Bi$_{2}$Sb$_{2}$SeS$_{3}$Te$_{2}$, two-dimensional structure
functional: PBE
remark: doubtful: it includes the strain energy of another functional's geometry
E$_{mix}$ (reference: BiSbSe$_{2}$Te and BiSbS$_{2}$Te sheets of the same type): -0.943 meV per atom

BiSbSeSTe, two-dimensional structure
functional: PBE
remark: doubtful: it includes the strain energy of another functional's geometry
E$_{mix}$ (reference: BiSbSe$_{2}$Te and BiSbS$_{2}$Te sheets of the same type): -0.864 meV per atom